otherwise H-covered Si(110), reaction SnH4(g) → SnH3* + H* (dissociative adsorption) at two bonded surface atoms (bare Si and bare Si), 1.25 nm² cell by HSE06-D3(BJ)//r²SCAN+rVV10 (remark: not checked against measurements) => reactant adsorption energy (negative if bound) -0.72 eV, energy of the product relative to the separated reactants -2.80 eV
α-cristobalite SiO2(101) with 4.9 single silanols per nm², etch step (*O)3ZrF + HCl(g) → (*O)2ZrClF···*OH (HCl adding across the Zr-O back bond; Zr in place of the reacting Si atom), 1.63 nm² cell by HSE06-D3(BJ)//r²SCAN+rVV10 (remark: not checked against measurements; a lower adsorbed state, with the proton already passed, may exist) => E_ads of the reactant (negative if bound) -0.44 eV